δ3-MoN by r²SCANh → local spin moment on Mo 0.00 Bohr magnetons
monoclinic MoO2 in P2_1/c, #14 by SCAN → local spin moment on Mo 0.00 Bohr magnetons